Calculated properties

With DFT-r2SCAN, we obtain for orthorhombic In2ZnSe2S2 (Cmm2, orthorhombic) a mh* (harmonic average over directions) of 0.396 mₑ, a VRH shear modulus G of 22.71 GPa, an E_VRH of 58.04 GPa, a highest Γ-point phonon frequency of the simulation cell of 317.7 1/cm, a ΔE_mix vs. P-42m ZnIn2Se4 and P-42m ZnIn2S4 of 2.900 meV/atom and a VRH Poisson's ratio of 0.278. With r2SCAN+rVV10, we obtain for monoclinic HfIn2Se3 (P2_1/m, monoclinic) a mh* (harmonic average over directions) of 0.256 mₑ. Calculations on Y4Al3GaO12 (P-1) with HLE16 (remark: doubtful) yield a mh* (harmonic average over directions) of 1.348 mₑ. Calculations on an isolated sheet of Ga2TeS with GLLB-SC yield a mh* (harmonic average over directions) of 0.230 mₑ. With DFT-PBEsol, we obtain for tetragonal Bi3Sr4Li4Sb (I4mm, tetragonal) a mh* (harmonic average over directions) of 0.184 mₑ, a VRH shear modulus G of 23.17 GPa, an E_VRH of 56.29 GPa, a highest Γ-point phonon frequency of the simulation cell of 346.6 1/cm, a ΔE_mix vs. P4/nmm LiSrBi and P4/nmm LiSrSb of 1.320 meV/atom and a VRH Poisson's ratio of 0.214. With mTASK, we obtain for monoclinic Mg2Ge2PAs3 (C2, monoclinic) a mh* (harmonic average over directions) of 0.297 mₑ. With DFT-PBEsol, we obtain for orthorhombic ZrHf3Ba6O14 (Amm2, orthorhombic) (remark: doubtful) a mh* (harmonic average over directions) of 1.417 mₑ. With DFT-r2SCAN, we obtain for rhombohedral Zn3Hg2Se2Te3 (R3m, rhombohedral) a mh* (harmonic average over directions) of 0.102 mₑ. Calculations on monoclinic InSbS4 (P2/m, monoclinic) with r2SCAN+rVV10 yield a mh* (harmonic average over directions) of 0.763 mₑ. Calculations on orthorhombic NbTaSbO7F (Amm2, orthorhombic) with DFT-PBEsol yield a mh* (harmonic average over directions) of 2.183 mₑ. Calculations on monoclinic Ga2La2Te2SeS (Pm, monoclinic) with EV93 yield a mh* (harmonic average over directions) of 0.367 mₑ. Calculations on an isolated sheet of gamma-InSe (R3m, rhombohedral) (2 layers thick) with r2SCAN+D3(BJ) yield a mh* (harmonic average over directions) of 3.027 mₑ. With MS0, we obtain for orthorhombic Al4GaP2As3 (Imm2, orthorhombic) a mh* (harmonic average over directions) of 0.299 mₑ. With SG4, we obtain for tetragonal InCs2Cl5 (I4mm, tetragonal) (remark: doubtful) a mh* (harmonic average over directions) of 3.013 mₑ. With DFT-PBEsol, we obtain for orthorhombic ZnKRbGe (Amm2, orthorhombic) a mh* (harmonic average over directions) of 1.073 mₑ, a VRH shear modulus G of 7.91 GPa, an E_VRH of 20.50 GPa, a VRH Poisson's ratio of 0.295, a vL (polycrystal) of 2.825 km s⁻¹ and a S-wave velocity of the polycrystalline material of 1.524 km s⁻¹. With rVV10, we obtain for monoclinic TeSe2 (C2, monoclinic) (remark: doubtful: it relaxed to a cell whose proportions differ from the given one's by over 8%) a mh* (harmonic average over directions) of 0.168 mₑ. With DFT-r2SCAN, we obtain for FeSeS (P213) a mh* (harmonic average over directions) of 3.351 mₑ. With DFT-r2SCAN, we obtain for Cs2AgCl7 (I4/mmm) (remark: doubtful) a mh* (harmonic average over directions) of 1.109 mₑ. With r2SCAN+rVV10+SOC, we obtain for rhombohedral UO2F2 (R-3m, rhombohedral) a mh* (harmonic average over directions) of 3.439 mₑ. With DFT (LDA), we obtain for RbLiCdTe2 (I-4m2) a mh* (harmonic average over directions) of 0.324 mₑ. With DFT-PBEsol, we obtain for Li3Al2GaO6 (C2/m) a mh* (harmonic average over directions) of 1.321 mₑ, a VRH shear modulus G of 97.57 GPa, an E_VRH of 238.6 GPa, a highest Γ-point phonon frequency of the simulation cell of 659.6 1/cm, a ΔE_mix vs. R-3m LiAlO2 and R-3m LiGaO2 of 7.549 meV/atom and a VRH Poisson's ratio of 0.223. Calculations on MgCdHg4Zn2Te8 (Cm) with DFT-r2SCAN yield a mh* (harmonic average over directions) of 0.105 mₑ and a ΔE_mix vs. P3m1 CdHg2ZnTe4 and P3m1 MgHg2ZnTe4 of 0.118 meV/atom. With DFT-PBEsol, we obtain for Ba4Sr3CaTe8 (R-3m) a mh* (harmonic average over directions) of 0.357 mₑ and a ΔE_mix vs. R-3m BaSrTe2 and R-3m BaCaTe2 of 3.578 meV/atom. With BLYP, we obtain for trigonal IrNaRb2Cl6 (P-3m1, trigonal) a mh* (harmonic average over directions) of 3.204 mₑ.